Calculations on Mg8V15AsO31N (P1) with r2SCAN+U (remark: the magnetic order is undecided) yield a net spin moment of 0.00 Bohr magnetons per atom.

Calculations on TaNi (#51) with DFT (r2SCAN) (remark: the magnetic order is undecided) yield a net spin moment of 0.20 Bohr magnetons per atom.

Calculations on AgInZrF8 (#9) with hybrid DFT (HSE06) yield a net spin moment of 0.00 Bohr magnetons per atom.

Calculations on Ba31Se32 (#38) with r2SCAN+rVV10 yield a net spin moment of 0.00 Bohr magnetons per atom.

With DFT (r2SCAN), we obtain for AgIn2O4 (Fd-3m) a net spin moment of 0.14 Bohr magnetons per atom.

With r2SCANh, we obtain for Ca3Mg3In3Si3SbAs2 (P31m) a net spin moment of 0.00 Bohr magnetons per atom.

With r2SCAN+rVV10, we obtain for Al4Ge3Sb4SiO24 (Pmm2) a net spin moment of 0.00 Bohr magnetons per atom.

With hybrid DFT (HSE06), we obtain for Ti3N2S3 (#63) a net spin moment of 0.00 Bohr magnetons per atom.